First-principles data

clean (0001) facet of Ru, reaction MoCl5 → MoCl4* + Cl* at a full inhibitor layer of 3-hexyne (bound by hexyne → C6H9* + ½ H2; 3.2 per nm²), 1.57 nm² cell by r2SCAN+rVV10 (remark: an unconfirmed saddle) -> Bader charge of the reacting Ru atom at the transition state 0.21 e, Bader charge of the reacting Mo atom at the transition state 1.82 e, Bader charge of the reacting Cl atom at the transition state -0.63 e